{"compound": "Al2 C2 Hf1 V3", "space_group": "P3m1, trigonal", "system": "substitutional Mo impurity at the vanadium site (site 3 of 3), 1 in 12", "method": "DFT (PBEsol)", "substitution energy [eV]": 0.4}
{"compound": "Rh1 Sn2 Sr1 Zn1", "space_group": "P4/nmm, tetragonal", "system": "(100) surface plane, 4.6 Å film", "method": "r2SCAN meta-GGA", "E_vac − E_F [eV]": 3.5}
{"compound": "Cu1 Rh1 Si2 Zr1", "space_group": "I-4m2, tetragonal", "system": "neutral Zr on the Rh site, 25-atom cell", "method": "HSE06 hybrid DFT", "DOS near E_F (about ±0.4 eV) [states/eV per atom]": 0.348}
{"compound": "Au3 Cu1 In2 Sn3", "space_group": "P3m1, trigonal", "system": "(11-20) surface plane, 6.9 Å film", "method": "HSE06 hybrid DFT", "theoretical band gap [eV]": 0.0}
{"compound": "B1 Cu1 O2", "space_group": "I-42d, tetragonal", "system": "(110) surface plane, 6.1 Å film", "method": "DFT-LDA", "theoretical lowest direct bandgap [eV]": 1.757}
{"compound": "cobalt(II) fluorosulfate", "space_group": "P-3, trigonal", "method": "r2SCAN+rVV10", "E_f [eV/atom]": -1.6}
{"compound": "Hf1 Nb3 O6", "space_group": "R-3, rhombohedral", "system": "substitutional As impurity at the O site (3-fold site), 1 in 24", "method": "N12", "remark": "doubtful: it includes the strain energy of another functional's geometry", "substitution energy [eV]": 6.8}
{"compound": "N1 Ni3 Pd1", "space_group": "Cm, monoclinic", "system": "neutral vacant N site (4-fold site), 30-atom cell", "method": "r2SCAN meta-GGA", "mean radial shift ⟨Δr⟩ of the defect's first neighbours (negative if inward) [Å]": -0.163, "maximum atomic displacement in the host lattice [Å]": 0.220}
{"compound": "Cd1 F6 Mg1 Rb2", "space_group": "Fm-3m, cubic", "method": "DFT (PBEsol)", "volume per atom [Å³ per atom]": 15}
{"compound": "Ag1 Al5 Ga1 Sr1", "space_group": "P4mm, tetragonal", "method": "HSE12s", "theoretical band gap [eV]": 0.0}
{"compound": "Ge2 Ir1 Pd3 Si2", "space_group": "Pm, monoclinic", "system": "substitutional Cu impurity at the Ge site (site 1 of 2), 1 in 8", "method": "HSE06 hybrid DFT", "DOS near E_F (about ±0.4 eV) [states/eV per atom]": 0.202}
{"compound": "YIr2O6", "space_group": "P-31m", "method": "DFT (PBEsol)", "remark": "not the ground state", "elastic constant C13 [GPa]": 132.7, "elastic constant C33 [GPa]": 161.5, "elastic constant C44 [GPa]": 76.12, "maximum local spin moment [Bohr magnetons]": 0.694, "ν (Hill average)": 0.361, "polycrystalline P-wave velocity [km/s]": 5.175}
{"compound": "Sc4RhGa3", "space_group": "P4/mmm", "system": "(110) surface, 4.7 Å film", "method": "HSEsol", "remark": "doubtful: it includes the strain energy of another functional's geometry", "surface energy [J/m²]": 1.5}
{"compound": "Mo1 Pt3 Ru3 Ta1", "space_group": "P-6m2, hexagonal", "system": "substitutional Co impurity at the Pt site, 1 in 9", "method": "PET-OMat-S (machine-learned potential)", "substitution energy [eV]": 0.5}
{"compound": "Ba2 Ge1 Ni1", "space_group": "R3m, rhombohedral", "method": "HSE06 hybrid DFT", "DOS near E_F (about ±0.2 eV) [states/eV per atom]": 0.421, "⟨v_F⟩ [10⁵ m/s]": 3.961}
{"compound": "CaPd2Sn", "space_group": "Pmmn", "method": "HSE06 hybrid DFT", "remark": "doubtful: it includes the strain energy of another functional's geometry", "E_f [eV/atom]": -0.9}
{"compound": "In2 P1 Sb1", "space_group": "P3m1, trigonal", "system": "substitutional Sn impurity at the P site, 1 in 9", "method": "DFT (PBEsol)", "DOS near E_F (about ±0.4 eV) [states/eV per atom]": 0.162}
{"compound": "BaCu2O2", "space_group": "I41/amd", "system": "H substituting for O, 1 in 12", "method": "MACE-MPA-0 (machine-learned potential)", "substitution energy [eV]": 3.1}
{"compound": "C2 Sn2 Ti1 Zr3", "space_group": "P3m1, trigonal", "method": "vdW-DF3-opt1", "DOS near E_F (about ±0.4 eV) [states/eV per atom]": 0.437}
{"compound": "L1₁-ordered PtCu", "system": "substitutional Cd impurity at the Pt site, 25% Cd", "method": "r2SCAN+SOC", "DOS near E_F (about ±0.4 eV) [states/eV per atom]": 0.460}
{"compound": "Cu4 Ga1 In3 O8", "space_group": "P2/m, monoclinic", "system": "neutral vacant O site (site 2 of 4), 32-atom cell, from the pure elements", "method": "HSE06 hybrid DFT", "remark": "doubtful: it includes the strain energy of another functional's geometry", "ΔE_f [eV]": 4.1}
{"compound": "antiperovskite Sr3NSb", "space_group": "Pm-3m", "method": "DFT-LDA", "G_VRH [GPa]": 44.83, "Young's modulus E in the Hill approximation [GPa]": 106.5, "elastic constant C11 [GPa]": 123.7, "elastic constant C12 [GPa]": 23.42, "elastic constant C44 [GPa]": 41.59, "ν (Hill average)": 0.188}
{"compound": "Cd2Zn3STe4", "space_group": "Cm", "system": "neutral H interstitial, 40-atom cell", "method": "DFT (PBEsol)", "theoretical gap between the highest occupied and lowest unoccupied levels [eV]": 0.000}
{"compound": "Al3 As1 Ga4 Sb6", "space_group": "Cm, monoclinic", "system": "substitutional In impurity at the Ga site (site 3 of 4), 1 in 12", "method": "PET-OMAD-S (machine-learned potential)", "substitution energy [eV]": 0.2}
{"compound": "Ag6 Sn1 Sr2", "system": "slab model of the (10-10) surface, about 10 Å thick (on the ordered crystal's own axes), with Au for the outermost Ag", "method": "HSE06 hybrid DFT", "E_vac − E_F [eV]": 2.9}
{"compound": "Al6 Co1 Ge2", "space_group": "P-62m, hexagonal", "system": "(10-10) surface plane, 17.2 Å film", "method": "DFT (PBEsol)", "E_vac − E_F [eV]": 4.1}
{"compound": "scheelite holmium orthovanadate", "system": "(001) surface plane, 5.5 Å film", "method": "HSE06 hybrid DFT", "E_vac − E_VBM [eV]": 8.5}
{"compound": "aluminium vanadate", "space_group": "P2/c, monoclinic", "system": "substitutional Mg impurity at the Al site, 1 in 4", "method": "HSE06 hybrid DFT", "cell parameter a [Å]": 4.361, "lattice constant b [Å]": 5.419, "unit-cell parameter c [Å]": 4.745, "avg. dopant–NN distance (6 neighbors) [Å]": 2.048, "relative change in mean atomic volume [%]": 3.593}
{"compound": "Hf2 La2 O5 Se2", "space_group": "I4/mmm, tetragonal", "method": "r2SCAN+rVV10", "volume per atom [Å³ per atom]": 18}
{"compound": "C1 Hf2 Mo4 N5", "space_group": "C2, monoclinic", "system": "neutral C on the N site (site 2 of 3), 36-atom cell, from the pure elements", "method": "MACE-MPA-0 (machine-learned potential)", "ΔE_f [eV]": 1.0}
{"compound": "Ag2 Co3 Cu2", "space_group": "R3m, rhombohedral", "method": "EAM (force field)", "elastic constant C44 [GPa]": 33.64, "ν (Hill average)": 0.366, "polycrystalline P-wave velocity [km/s]": 4.531, "polycrystalline transverse sound velocity [km/s]": 2.083, "Debye temperature from elastic constants [K]": 294.5}
{"compound": "Al2 Au1 Ca2 Ge2 Pd1", "space_group": "Pm, monoclinic", "method": "r2SCAN meta-GGA", "mass density [g/cm3]": 5.699, "average nearest-neighbor distance ⟨d_NN⟩ [Å]": 2.679, "average distance d_avg from Pd to the 6 nearest atoms [Å]": 2.576, "average distance d_avg from Au to the 6 nearest atoms [Å]": 2.671}